Computed values

BAlN2 [P3m1], (11-20) surface, 4.3 Å film
functional: GGA-PBEsol
surface energy per unit area: 1.6 J/m2

WAs [P63mc], (10-10) surface, 10.5 Å film
functional: LDA
N(E) within ~0.4 eV of EF: 0.519 states/eV per atom

Cl6 Ni1 Ti1 [R3, rhombohedral], sheet, 1 monolayer
functional: GGA-PBE
maximum spin magnetic moment on a single atom: 1.450 μ_B

Ag1 In1 Li1 Pd1 [F-43m, cubic]
functional: GGA-PBEsol
elastic constant C44: 58.55 GPa
Poisson's ratio (Voigt–Reuss–Hill average): 0.398